First-principles data

formula & symmetry & method & magnetic moment [μB per atom] \\
\hline
Li5Ce3S8 & R-3m & r²SCAN & 0.06 \\
Sr2Y4Cu2Fe2O13 & C2/c & r2SCAN+U & 0.00 \\
LiCrV(PO4)2F2 & P1 & r2SCAN+U & 0.27 \\
ZrMn4B2 & Cmmm & r²SCAN & 0.00 \\
Mn2Ni3P & R-3m & r²SCAN & 0.00 \\
Ca3Mn2Cu2As4 & P-3m1 & r²SCAN & 0.00 \\
LiLa2WO6 & P21/c & r2SCAN+U & 0.00 \\
La6In2Al & P-62m & r²SCAN & 0.34 \\
Rh3CuZn2 & Cmmm & r²SCAN & 0.09 \\
Cs2PdPu3O12 & C2/m & r²SCAN & 0.22 \\
La3MoO7 & Pmn21 & r2SCAN+U & 0.09 \\
Tl-2234 (Tl2Ba2Ca3Cu4O12) & - & r²SCAN & 0.00 \\